Computed values

formula & space group & functional & remark & result \\
\hline
rhombohedral ScLuO3 & R-3c & PBE & - & formation energy -3.4 eV/atom \\
trigonal MgCd3Zn2S6 & P3m1 & PBEsol & without LO-TO splitting & highest zone-center phonon frequency 385 cm-1 \\